DFT results

compound  case  method  remark  smallest bond length d(In–C) [Å]  maximum bond distance r_max(In–C) [Å]  bond length between adsorbate In and surface O [Å]  height relative to the topmost heavy atom of the surface before adsorption [Å]
(101) surface of α-cristobalite SiO2 bearing 2.4 trimethylsiloxy and 2.4 OH groups per square nanometer  In atom (bonded to 3 C, and to O of the surface) of intact adsorbed InMe3, coverage 0.61 per nm²  r²SCAN+rVV10  one of several forms of this termination  2.17  2.19  2.42  -1.3